DFT results

NaBiSeS (No. 109) | PBEsol+D3(BJ) (remark: doubtful: it includes the strain energy of another functional's geometry) | formation energy referenced to the I41/amd phases of NaBiS2 and NaBiSe2 9.810 meV atom⁻¹
Na2Bi2SeS3 (No. 44) | PBE+D3 (remark: doubtful: it includes the strain energy of another functional's geometry) | formation energy referenced to the I41/amd phases of NaBiS2 and NaBiSe2 8.744 meV atom⁻¹